Calculated properties

Task: estimate the TM result for TaMo₂BC (Pmc2₁, no. 26) (remark: doubtful: the cell and its end members may not have kept one structure).
Answer: energy of mixing from TaMo2B2 and TaMo2C2 in the P4/mbm structure 51.92 meV/atom

Task: estimate the PET-MAD-S 1.6 (machine-learned potential) result for Ta2Mo4BC3 (Amm2) (remark: doubtful: the cell and its end members may not have kept one structure).
Answer: energy of mixing from TaMo2B2 and TaMo2C2 in the P4/mbm structure 30.75 meV/atom